Simulation summary

HSE predicts that the (100) face of Mg4Zr5 in I4/mmm (slab thickness = 4.7 Å) has a DOS within ~0.2 eV of E_F of 0.689 states/eV per atom.
BEEF-vdW gives Ag-site Pd (PdAg) (next to 10 Ag and 2 Pt) in PtAg8 in I4/mmm (1-in-24 replacement) (remark: doubtful: it includes the strain energy of another functional's geometry) an energy of substitution of -0.2 eV.
HSE predicts that a (110) film of Sc2HfGa (film thickness ~9 Å, plane indexed on the ordered lattice) has a vacuum work function of 3.6 eV.
r²SCAN gives the (010) face of MgPb2SnSe4 in C2/m (slab thickness = 10.4 Å) an E_surf of 0.4 J/m^2.
LDA+U gives Cs4Fe2O5 in C2/c (remark: not the ground state) a maximum spin magnetic moment on a single atom of 4.059 μ_B.
HSEsol predicts that the (11-20) face of FeCo3Pd2 in P3m1 (slab thickness = 6.5 Å) has a computed E_g of 0.0 eV.
PET-OMat-S (machine-learned potential) predicts that HfZrIrGa3 in R3m has an E_mix (ref. Hf2IrGa3 and Zr2IrGa3, both R-3m) of 1.275 meV/atom.
r²SCAN+rVV10 gives O-site As (AsO) (site 1 of 4) in CuZnP2O7 in C2 (1-in-28 replacement) a total spin magnetic moment of the cell of 3 μ_B and a maximum spin magnetic moment on a single atom of 0.732 μ_B.
HSE gives Si-site Sb (SbSi) in zircon (ZrSiO4) (1-in-6 replacement) (remark: doubtful: the cell isn't fully relaxed) a computed largest gap near E_F of 3.166 eV, a computed energy separation between the highest filled and lowest empty states of 0.826 eV, a total spin magnetic moment of the cell of 1 μ_B and a maximum spin magnetic moment on a single atom of 0.138 μ_B. In experiments on undoped ZrSiO4 (body-centred tetragonal, I41/amd), the band gap is 6.5 eV (approximate).
HISS predicts that the (110) face of Ba5AuAg4 in P4/mmm (slab thickness = 11.3 Å) has a computed E_g of 0.0 eV.
GGA-PBEsol predicts that the (100) face of Zr6AuAg in I4/mmm (slab thickness = 4.5 Å) has a DOS within ~0.2 eV of E_F of 1.292 states/eV per atom.
HSE predicts that Al substituting for Zn (site 5 of 5) in Cd3Zn5O8 in P3m1 (1 in 15) has a computed largest gap near E_F of 0.776 eV and a computed energy separation between the highest filled and lowest empty states of 0.000 eV.